| formula | symmetry | theory | remark | E_f [eV atom⁻¹] |
|---|---|---|---|---|
| LaCo2In2B | P4/mmm | PBEsol | - | -0.2 |
| RuNiCuGa | F-43m | vdW-DF2 | - | 0.0 |
| NaAgCdSnS4 | I-4 | BLYP | - | -0.6 |
| Mg4ZnSe5 | R-3m | OFR2 | doubtful: it includes the strain energy of another functional's geometry | -1.2 |
| Nb2WRuC4 | P3m1 | LDA | - | 0.0 |
| CaNa2S2 | P-3m1 | PET-OMat-S+D3(BJ) (machine-learned potential) | - | -1.6 |
| Ba2Al4Si3Sn | P-4m2 | SG4 | - | -0.3 |
| TlSnSe3 | P-31m | rVV10 | - | -0.1 |
| ZrNiSi2 | P4mm | PET-OMat-S (machine-learned potential) | - | -0.5 |
| Ta4CoCuAl4 | Amm2 | r2SCAN+rVV10 | doubtful: it includes the strain energy of another functional's geometry | -0.3 |
| ScHf4Cu | P4/mmm | r2SCAN | - | 0.0 |
| BeHg2Zn2Te5 | R3m | PET-MAD-S 1.6 (machine-learned potential) | - | -0.4 |